PBE run on PdPtGeSi [Pm], 1 + 1 superlattice finished: formation energy = -0.53 eV per atom
PBEsol run on AgCuPdSn [Pmn2₁] finished: formation energy = -0.20 eV per atom
r2SCAN run on Pb₂HfZrO₆ [P4mm], 2 + 2 superlattice (remark: doubtful: it includes the strain energy of another functional's geometry) finished: formation energy = -2.82 eV per atom
PBE run on PdPtGe2 [Pmc21], 1 + 1 superlattice finished: formation energy = -0.47 eV per atom